r2SCAN-D4 predicts that the −0.4% strained MOF Mn(pyz)2SnF6 has a CO2 binding energy (BE) of 51.1 kJ mol⁻¹, a C2H2 binding energy (BE) of 53.3 kJ mol⁻¹ and a binding energy E_bind for Xe of 32.5 kJ mol⁻¹.